{"compound": "Ru (21-30) grain boundary (structure 2) with vacancies at both the loose and tight sites", "method": "PET-MAD (a learned potential)", "mean segregation energy ΔE_seg per point defect [eV]": -0.528, "specific grain-boundary energy [J/m²]": 3.42, "grain boundary excess volume [Å]": 0.709}
{"compound": "O-decorated Cu Σ5(310) grain boundary (one O atom in each of interstitial voids 1 and 2)", "method": "LDA (VASP, on a learned potential's structure)", "mean segregation energy ΔE_seg per point defect [eV]": -1.27, "specific grain-boundary energy [J/m²]": -1.01}
{"compound": "B diffusion (q = +1) via O-Si⁴⁺-O around site 24 in thick, rough SiO2/Si(001) interface model C (Si-O-Si bond angles of 136° and 125°)", "method": "HSE06 (VASP, on relaxed structures)", "energy difference for the hop (final minus initial) [eV]": -0.240, "migration barrier Em [eV]": 2.35}
{"compound": "Si hopping along Pb(for Si²⁺)-O-Si⁴⁺ at a Si(001)/SiO2 interface, model A (across 17: Si-O-Si 144°)", "method": "PET-MAD (a learned potential)", "formation energy E_f relative to the atom in bulk crystalline Si [eV]": 1.06, "energy difference for the hop (final minus initial) [eV]": 2.31}
{"compound": "Se substituting for Si at site 15 (5 Ti and 2 Ge neighbors) in the film of an amorphous Ti0.50(Si,Ge)0.50 contact to Si0.5Ge0.5 (wide sample 9)", "method": "PET-MAD (a learned potential, unrelaxed)", "segregation energy ΔE_seg vs. bulk [eV]": -1.90}
{"compound": "O* on the Re monolayer of Re/Ru/Pt(111)", "method": "PET-MAD (a learned potential)", "adsorption energy E_ads of O at 1/4 monolayer [eV]": -4.60, "energy of adsorption of additional oxygen from 1/4 up to 1/2 monolayer coverage [eV]": -4.52, "O adsorption energy (θ = 1/2 → 1 ML) [eV]": -3.83, "perpendicular O vibrational frequency at 1/4 ML [1/cm]": 529}
{"compound": "Ir Σ11(113) GB (2× supercell) with Cl substituted at its most open site", "method": "PET-MAD (a learned potential)", "mean segregation energy ΔE_seg per point defect [eV]": -0.644, "specific grain-boundary energy [J/m²]": 0.0315, "grain boundary excess volume [Å]": 0.844}
{"compound": "chemisorbed O on 1 ML of Mg on Ir-covered Pt(111) strained by +8.2%", "method": "PET-MAD (a learned potential)", "adsorption energy E_ads of O at 1/4 monolayer [eV]": -5.27, "energy of adsorption of additional oxygen from 1/4 up to 1/2 monolayer coverage [eV]": -4.92, "O adsorption energy (θ = 1/2 → 1 ML) [eV]": -3.84, "perpendicular O vibrational frequency at 1/4 ML [1/cm]": 391}